First-principles data

LaNiSb [P63mc]; r²SCAN; bare Drude plasma energy: 2.18 eV; lowest unscreened intraband plasma energy over electric-field directions: 1.35 eV; ħω of the lowest plasmon: 13.03 eV; percentage of solar radiation absorbed by an opaque slab: 54 %; light transmittance τv of a 10 nm layer: 37 %; width of the energy range where the principal components of Re ε differ in sign: 0.11 eV
LaYPd3 [Cmcm]; r²SCAN; imaginary part of the dielectric constant due to interband transitions at 3 eV: 14; imaginary part of the dielectric constant due to interband transitions at 5 eV: 6.4
BaSrNI [R-3m]; r2SCAN+rVV10; theoretical bandgap: 1.7 eV
Rb4LiPa3Te8 [R-3m]; r2SCAN+rVV10; electron occupation of the 4p subshell per rubidium atom: 6.0; normalized first moment of the occupied Rb 4p projected density of states about EF: -12.35 eV; electron occupation of the 6d subshell per protactinium atom: 2.4; electron occupation of the 5f subshell per protactinium atom: 1.9; normalized first moment of the occupied Pa 5f projected density of states about EF: -0.80 eV; electron occupation of the 5s subshell per tellurium atom: 1.7